Crystal & Space group & Case & Theory & Remark & Result \\
\hline
cubic O$_3$Y$_2$ & Ia$\bar{3}$ & migration of the Cl$_{O}$–V$_{O}$ pair, path: the lowest for long-range travel, charge +3 & DFT-PBEsol & not checked against measurements & migration barrier 1.68 eV \\
one Ta atom on a substrate-free 1H-TaS$_2$ single layer with an isolated S vacancy in the upper atomic plane of S & - & - & rev-vdW-DF2 & not checked against measurements & barrier to pass through the sheet from where it lands (from above) 2.04 eV; barrier to pass through the sheet from where it lands (from below) 1.72 eV \\
Si–O bond cleavage in SiF$_3$-OSi(OH)$_2$F (a cluster model of SiO$_2$) by H$_3$PO$_4$ in aqueous solution & - & with 3 extra explicit water molecules and 1 M etchant, via an associative route & PBE0-D3(BJ)/SMD//B3LYP-D4 & this method missed its lab check; the change with temperature is unreliable & log10 of the Eyring rate per bond in s⁻¹ (80 °C, 1 mol/L of etchant) 5.2; log10 of the Eyring rate per bond in s⁻¹ (160 °C, 1 mol/L of etchant) 4.4 \\
one N atom replacing one O atom in a-InGaZnO$_4$ at a reduced density of 5.24 g/cm³ & - & oxygen position formerly bound to one gallium (1.87 Å) and two indium atoms (2.11, 2.15 Å) & HSE06 (relaxed in HSE06) & a learned potential made the glass; not checked against measurements, and a related check on crystals missed; one site in one model & reaction energy of filling the O vacancy (negative if favourable) (from ½N2, charge 0 when empty and -1 when filled, Fermi level at the conduction band minimum) -0.06 eV; reaction energy of filling the O vacancy (negative if favourable) (from ½N2, charge +2 when empty and -1 when filled, Fermi level at the conduction band minimum) -0.80 eV \\
bare Pt(111) & - & C atom (in CO; bonded to O, and to 3 Pt of the surface) of the adsorbed product of the step Mo(CO)6 → Mo(CO)5* + CO*, coverage 0.94 per nm² & r²SCAN on r²SCAN+rVV10 geometries & the program warned about the relaxation's electronic state; the product may have lower forms & Bader charge of C (ground state) 0.90 e; Bader charge of C (with the core hole, counting its charge) 0.15 e; adsorbate's gain of Bader electrons with the core hole (which overstates the charge transfer) 1.19 \\
gas-phase reaction SiH2(NMe2)2 + H2O → SiH(NMe2)2(OH) + H2 & - & - & transition-state theory on PBE0-D3(BJ) & not checked against measurements; the barrier from the reactants' complex may be much higher & log10 of the rate per molecule in s⁻¹ under 100 Pa of the co-reactant (200 °C) -10.4; log10 of the rate per molecule in s⁻¹ under 100 Pa of the co-reactant (300 °C) -8.2; log10 of the rate per molecule in s⁻¹ under 100 Pa of the co-reactant (400 °C) -6.7 \\
unsaturated bond on a Ga atom bonded to three N atoms, close to the interface of SiO$_2$ on the polar faces of Al$_{0.25}$Ga$_{0.75}$N & - & 0.6 Å into the Al0.25Ga0.75N from interface 1, the metal face, (0001), of Al0.25Ga0.75N against SiO2, total charge 0, reaction: Ga• + HF → Ga-F + H & r²SCAN+rVV10 & one path at one site in one model; the released atom ends up bonded, not free; an end point may not be fully relaxed; not checked against measurements & energy of the initial state relative to the neutral dangling bond alone and HF in the gas -0.79 eV; reaction energy from separated reactants to separated products -0.42 eV \\
MoF6 adsorbed on Mo(321) precovered with 10.8 H per nm² & - & 1.11 nm² cell & rev-vdW-DF2 & an adsorbed state may be short-lived; a ligand has nearly left the adsorbed molecule & shortest bond from adsorbate Mo to surface Mo 2.55 Å; shortest bond from adsorbate F to surface Mo 2.12 Å; longest Mo-F bond length within the adsorbate 2.37 Å \\
hydroxylated hexagonal La$_2$O$_3$(0001) with 10.0 × 10¹⁴ OH per cm² & - & band of the bend of OH bonded to three La (mixed with the skeletal bend at OH bonded to three La; antisymmetric La-O stretch of OH bonded to three La; the 6th highest in wavenumber of 6 such; 10 modes per cell), A$_{cell}$ = 1.2 nm² & r²SCAN+rVV10 & such values missed their lab check in r2SCAN+rVV10; one of several forms of this termination; less sure, as it couples to atoms that were held & harmonic wavenumber (intensity-weighted mean) 397 cm-1; harmonic wavenumber with D in place of H 323 cm-1 \\
a fault with a vector of about [0.44 -0.38 0.5], which began as the Al-rich antiphase boundary on (2 1 0) with displacement vector 1/2[1 -1 1] in CsCl-type OsAl & - & - & DFT-r2SCAN & not checked against measurements; it slid to another displacement vector as it relaxed & antiphase boundary energy (at the chemical potential of elemental Al) -0.434 J/m² \\
free pair of neutral magnesium and iron atoms & - & putative electronic ground state & scalar-relativistic r²SCAN & - & highest occupied orbital energy (0.15 Å apart) -7.98 eV; highest occupied orbital energy (0.2 Å apart) -6.90 eV; highest occupied orbital energy (0.25 Å apart) -6.15 eV; highest occupied orbital energy (0.3 Å apart) -6.04 eV; highest occupied orbital energy (0.35 Å apart) -6.08 eV; highest occupied orbital energy (0.4 Å apart) -6.61 eV \\
Si(100)-(2×1) passivated with one H per dimer atom (two per dimer) & - & etch step (*Si)2Si(OH)2 + H2O(g) + NH3(g) → (*Si)Si(OH)3 + *SiH + NH3(g) (H2O breaking the Si-Si back bond, with NH3 as the proton's relay; once the site has reacted with 1 H2O), A = 1.18 nm² per surface cell & r²SCAN+rVV10 & this method missed its lab check on barriers; a higher saddle may lie on the way; the saddle covers only part of the step & activation barrier (from the adsorbed state) 0.89 eV; transition-state energy (relative to the separated reactants) -0.16 eV; reverse barrier (from the adsorbed products) 1.22 eV \\
the aqueous cleavage of the Si-C bond of SiF3-CH3 (a cluster model of a low-k organosilicate) by HF & - & 4 further explicit waters, etchant at 1 mol/L, associative path & ωB97M-V/C-PCM//B3LYP-D4 & this method missed its lab check & Gibbs energy of the reactant complex relative to the separated reactants (25 °C) 39.1 kJ/mol; Gibbs energy of the first transition state relative to the separated reactants (Si-F forms and H transfer, 25 °C) 50.4 kJ/mol; Gibbs energy of the intermediate relative to the separated reactants (adduct, 25 °C) 35.1 kJ/mol; Gibbs energy of the second transition state relative to the separated reactants (Si-O forms, Si-C breaks and 2 H transfers, 25 °C) 150.5 kJ/mol; Gibbs energy of the product complex relative to the separated reactants (25 °C) -68.7 kJ/mol \\
the gas-phase ion-pair formation e⁻ + GaH2(NH2) → GaH(NH2)⁺ + H⁻ + e⁻ & - & - & PBE0-D3(BJ)//ωB97X-D3(BJ) & not checked against measurements & thermochemical threshold energy at 0 K 9.57 eV \\
gas-phase reaction RuCpEt(CO)2 + HF → RuEtF(CO)2 + CpH & - & - & PBE0-D3(BJ) & not checked against measurements; the saddle lies below the separated products; the barrier from the reactants' complex may be much higher & activation enthalpy at 298 K (one step, from separated reactants) 91.9 kJ/mol; activation entropy at 298 K and 1 bar (one step, from separated reactants) -143 J/(mol K) \\
single ruthenium adatom at a close-packed step of Cu(100) & - & - & transition-state theory on r²SCAN+rVV10 & this method missed its lab check on barriers; the adatom is metastable, as it's lower once it enters or rearranges the surface & rate per path of hopping on the terrace (25 °C) 0.59 s⁻¹; rate per path of hopping on the terrace (100 °C) 220 s⁻¹; rate per path of hopping on the terrace (250 °C) 190000 s⁻¹; rate per path of hopping on the terrace (400 °C) 8e+06 s⁻¹ \\